DFT results

When La3ZnCd2Ga9 (space group F222) is calculated with r2SCAN meta-GGA, the computed band gap is 0.0 eV.

We ran HSE06 hybrid DFT on Vac_{Al}^× (10-fold site) in hexagonal Sr-Ni-Al compound SrNi2Al9 (space group P6/mmm) (24-atom supercell, referenced to the pure elements) (remark: doubtful: it includes the strain energy of another functional's geometry) and found that its defect formation energy is 1.0 eV.

When Hf2Rh (space group Fd-3m) is calculated with PBEsol+DMFT, the largest lasting moment of a d shell in the paramagnet is 0.006 μB and the largest instantaneous moment of a d shell is 1.241 μB.

We ran DFT (PBEsol) on the (010) surface of CsPdBr3 (space group C2/m) (16.1 Å film) and found that its surface energy is 0.0 J/m2.

When a neutral V-on-Ag antisite in V2AgO6 (space group P-1) (36-atom cell) is calculated with r2SCAN meta-GGA, the net spin moment of the cell is 0.000 μB and the largest spin moment on one atom is 0.000 μB.

When a (110)-oriented surface of tetragonal V-Pt-Zn compound V2Pt3Zn (space group P4/mmm) (d_slab = 7.7 Å) is calculated with r2SCAN meta-GGA, the density of states within about 0.2 eV of the Fermi level is 0.873 states/eV per atom.

We ran HSE06 hybrid DFT on a (010)-oriented surface of monoclinic Sr2AlGeP (space group P21/m) (d_slab = 4.2 Å) and found that its ionization energy is 2.6 eV.

When a neutral Te interstitial in Ge2STe (space group Cc) (32-atom cell, from the pure elements) is calculated with r2SCAN meta-GGA (remark: doubtful: it includes the strain energy of another functional's geometry), the defect formation energy is 2.4 eV.

We ran r2SCAN meta-GGA on a neutral Pt vacancy (next to 5 Sb and 1 Sn) in Pt2SnSb3 (space group Pm) (24-atom cell) and found that its mean outward shift of the defect site's first shell of neighbours is -0.089 Å and its largest shift of a host atom is 0.128 Å.

When the (100) surface of CdHgZnS3 (space group P21) (18.1 Å film) is calculated with r2SCAN+D3(BJ), the computed smallest direct gap is 1.603 eV.

We ran vdW-DF3-opt2 on orthorhombic barium strontium nickel hydride (Ba3SrNi2H8) (space group Amm2) and found that its mean electron mass is 0.63 m_e.

We ran r2SCAN meta-GGA on orthorhombic Ba6Au3As2P (space group Immm) and found that its mean distance from As to its 8 nearest neighbours is 3.454 Å.